Computed values

Q: What does DFT-r2SCAN give for Cd1 Mg1 Mn1 Te3 (P3m1, no. 156)?
A: The computed band gap is 2.0 eV.

Task: estimate the r²SCAN+rVV10 result for Al1 N1 Ti2 (P6₃/mmc, no. 194).
Answer: computed band gap 0.0 eV
Measurements on it find a band gap of 0 eV (MAX phase, a metal, no gap).

Q: What does DFT-HSE06 give for Br2 C1 Y2 (P3m1, no. 156)?
A: The computed band gap is 1.4 eV.

Q: What does DFT-r2SCAN give for B3 Li1 O5 (C2, no. 5)?
A: The computed band gap is 8.0 eV.
As measured, B3 Li1 O5 (Pna21) has a band gap of 7.75 eV (298 K, direct).